15R-SiC in R3m, No. 160, +1.6% biaxial strain in the (11-20) plane, other dimensions held
functional: vdW-DF-C09
theoretical smallest direct gap: 3.097 eV
measured: unstrained SiC (3C, F-43m): smallest direct gap 5.8 eV (X5v-X1c critical point transition, assigned with band calculation, reflectivity)